DFT results

formula	space group	case	method	remark	defect formation energy [eV]
magnesium cadmium zinc oxide Mg6CdZnO8	C2/m, monoclinic	neutral fluorine at an interstitial site, 32-atom cell, from the pure elements	HSE	-	0.9
Sc4C2SbTe	P-6m2	neutral Te-on-Sc antisite (site 1 of 2), 32-atom cell, from the pure elements	r²SCAN	-	4.6
rubidium vanadium bromide RbVBr3	P63/mmc, hexagonal	neutral vanadium-site vacancy, 30-atom cell, from the pure elements	GGA-PBEsol	-	-1.0
intermetallic Nb2Pd9Bi	P4/mmm, tetragonal	neutral palladium-site vacancy (site 1 of 4), 24-atom cell, from the pure elements	r²SCAN	-	0.6
yttrium nickel borocarbide	I4/mmm, tetragonal	neutral yttrium-site vacancy, 30-atom cell, from the pure elements	r²SCAN	-	4.7
intermetallic SrLa3Al8	Cm, monoclinic	neutral lanthanum-on-aluminum antisite defect (site 1 of 4), 36-atom cell, from the pure elements	MS0	doubtful: it includes the strain energy of another functional's geometry	1.7
Li6CuB4O10	P1, triclinic	neutral lithium-site vacancy (site 6 of 6), 42-atom cell, from the pure elements	r²SCAN	-	3.0
CsCl-type osmium monosilicide	-	neutral silicon-site vacancy, 32-atom cell, Si-rich	r²SCAN	doubtful	1.4
HfTi2C2N	P3m1, trigonal	neutral carbon-site vacancy (next to 6 Ti), 54-atom cell, from the pure elements	r2SCAN+rVV10+SOC	doubtful: it includes the strain energy of another functional's geometry	1.5
CdIn2SiAs4	I-42m	neutral Cd-on-In antisite, 32-atom cell, from the pure elements	MACE-MPA-0 (machine-learned potential)	-	0.2
La4Cu3S4O4	Fmm2, orthorhombic	neutral oxygen-site vacancy (site 1 of 2), 30-atom cell, from the pure elements	r2SCAN+D3(BJ)	-	3.5
barium silver nitride Ba6AgN	R-3, rhombohedral	neutral nitrogen-site vacancy, 32-atom cell, from the pure elements	r²SCAN	-	1.6
Cd6SSe4Te	Cm, monoclinic	neutral hydrogen at an interstitial site, 36-atom cell, from the pure elements	PET-OMAD-S (machine-learned potential)	-	0.9
intermetallic ZrPtCuAl	F-43m, cubic	neutral aluminum-site vacancy, 32-atom cell, from the pure elements	GGA-PBEsol	-	1.6
scandium bismuth selenide Sc5BiSe4	Immm, orthorhombic	neutral selenium-site vacancy (site 2 of 2), 30-atom cell, from the pure elements	SOGGA11	doubtful: it includes the strain energy of another functional's geometry	3.7
hafnium titanium indium carbide Hf2TiInC	P4/mmm, tetragonal	neutral titanium-on-indium antisite defect, 30-atom cell, from the pure elements	GGA-PBEsol	-	1.0